We ran r²SCAN+rVV10 and r²SCAN on HgGa<sub>4</sub>As<sub>4</sub>Se (space group R3m) and found that its largest longitudinal piezoelectric stress constant is 0.24 C/m2, its largest longitudinal piezoelectric charge coefficient is 2.5 pC/N, its maximum shear piezoelectric charge constant is 5.4 pC/N, its abs(d<sub>h</sub>) is 0.9 pC/N, its maximum longitudinal piezoelectric voltage coefficient is 18.3 mV m/N and its (k_t²)_max is 0.3 %. When MgSe (space group R3m) is calculated with r²SCAN+rVV10, the energy above hull (E<sub>hull</sub>) is 20 meV atom⁻¹, the cohesive energy is 3.71 eV/atom and the mass density is 3.29 g cm⁻³. As measured, MgSe (phase not stated) has a cohesive energy of 662 kJ/mol, or 3.43 eV per atom (heats of formation). As measured, MgSe (rock salt, Fm-3m) has a density of 4.2 g/cm³. When Ti<sub>3</sub>NbN<sub>4</sub> (space group Pm-3m) is calculated with r²SCAN, the titanium phonon band centre is 221 cm^-1, the niobium phonon band centre is 175 cm^-1 and the nitrogen phonon band centre is 517 cm^-1. We ran r²SCAN on ZnInAlTe4 (space group I-4) and found that its ordinary index of refraction n<sub>o</sub> (E ⊥ c) is 2.833 and its refractive index for polarisation parallel to the c-axis is 2.834. When CrCl<sub>3</sub> (space group C2/m) (for T = 600 K) is calculated with r²SCAN+U+rVV10, the median heat-carrier speed in the least thermally conductive direction is 1.5 km/s and the median relaxation time τ of the heat carriers in the most thermally resistive direction is 7.7 ps. We ran r²SCAN on perovskite CuSeO3 (space group Pnma) (at 300 K) and found that its lattice thermal conductivity along the a axis within a single 100 nm grain is 3.5 W m-1 K-1, its lattice contribution to the thermal conductivity along b within one grain of size 100 nm is 5.0 W m-1 K-1 and its κ<sub>L</sub> ∥ c (within one 100 nm grain) is 3.1 W m-1 K-1. We ran r²SCAN on NdCrS<sub>3</sub> (space group Pnma) (for T = 300 K) and found that its lattice thermal conductivity along the a axis within a single 100 nm grain is 2.1 W m-1 K-1, its lattice contribution to the thermal conductivity along b within one grain of size 100 nm is 5.6 W m-1 K-1 and its κ<sub>L</sub> ∥ c (within one 100 nm grain) is 2.3 W m-1 K-1. We ran r²SCAN + SOC on Ca<sub>2</sub>ZnBi<sub>2</sub> (space group Cmc2<sub>1</sub>) (remark: The undoped crystal's own electrons and holes change the coefficient by 10 μV/K or more up to 10¹⁹ per cm³ at 300 K, up to 10²⁰ at 600 K and up to 10²⁰ at 900 K, and the second set's often at heavier doping and lower temperature too. Those values, of which some even have their sign reversed, hang on the overlap, and on giving electrons and holes the same relaxation time. r2SCAN can close a real gap. HSE06 gives these bands no gap) and found that its σ<sub>cc</sub>/τ at zero doping and T = 300 K is 4.6 ×10¹⁸ per Ω m s, its σ<sub>cc</sub>/τ at zero doping and T = 600 K is 5.6 ×10¹⁸ per Ω m s and its σ<sub>cc</sub>/τ at zero doping and T = 900 K is 7.1 ×10¹⁸ per Ω m s. When Sn<sub>3</sub>S<sub>4</sub> (space group C2/m) is calculated with r²SCAN + SOC (remark: The undoped crystal's own electrons and holes change the coefficient by 10 μV/K or more up to 10¹⁸ per cm³ at 600 K and up to 10¹⁹ at 900 K, and the second set's often at heavier doping and lower temperature too. Those values, of which some even have their sign reversed, hang on the gap, and on giving electrons and holes the same relaxation time. r2SCAN usually makes a gap too narrow. HSE06 gives these bands a gap of 0.73 eV), the intrinsic Seebeck coefficient along the least conductive principal axis at 300 K is -60 uV/K, the intrinsic Seebeck coefficient along the least conductive principal axis at 600 K is -175 uV/K and the intrinsic Seebeck coefficient along the least conductive principal axis at 900 K is -217 uV/K. When Sr2CaTe3 (space group P-3m1) is calculated with r²SCAN and r²SCAN+rVV10, the clamped-ion dielectric permittivity ε(∞) is 5.56, the ionic permittivity is 4.98, the optical refractive index is 2.36, the linear birefringence is 0.000, the reflectance R (hν < E<sub>g</sub>) is 0.164 and the electronic part of the polarisability (α<sub>el</sub>) is 30.5 Å³ per formula unit. When electron carriers in Sr<sub>3</sub>SeO<sub>6</sub> (space group P2<sub>1</sub>/c) is calculated with r²SCAN + SOC, the S (600 K, doping 1e+18 cm⁻³) is -645 uV/K, the S (600 K, doping 1e+19 cm⁻³) is -448 uV/K, the S (600 K, doping 1e+20 cm⁻³) is -262 uV/K and the S (600 K, doping 1e+21 cm⁻³) is -110 uV/K. When vasilite (Pd<sub>16</sub>S<sub>7</sub>) is calculated with r²SCAN, the (1/ρ)(dρ/dT) at 300 K is 0.36 % per K, the ρ(77 K) is 36 μΩ·cm, the 8 nm wire resistivity at 300 K along the best of three axes is 240 μΩ·cm, the electronic mean free path λ at T = 300 K weighted by contribution to the current is 2.0 nm, the transport relaxation time τ<sub>tr</sub> (Drude model, 300 K) is 7.0 fs and the electronic thermal conductivity κ<sub>e</sub> at 300 K estimated using the Wiedemann-Franz law is 3.8 W m-1 K-1.